Computed values

HSEsol run on TaCs₂NBr₄ [P4mm, #99] finished: volume per atom = 34.6 A^3/atom